## thermal ALD of NbSi2 on Si-terminated NbSi2(10-12) from NbCp(CO)4, then SiH3CH3, doses: 10 Pa for 2 s then 100 Pa for 10 s, with 5 s purges
a mean-field microkinetic model on r2SCAN+rVV10//rev-vdW-DF2 (worse than guessing on published processes) results
remark: this model missed its lab check; the model has no sink for the precursor's carbon, so any that stays limits growth; saturation is unsure, as dense layers rebuild the surface; no growth of NbSi2, with solid C favoured; that may be false, as this functional puts deposition too far uphill
net Nb gain per ALD cycle at a substrate temperature of 200 °C: 0.00 atoms/nm²
net Si gain per ALD cycle at a substrate temperature of 200 °C: 0.00 atoms/nm²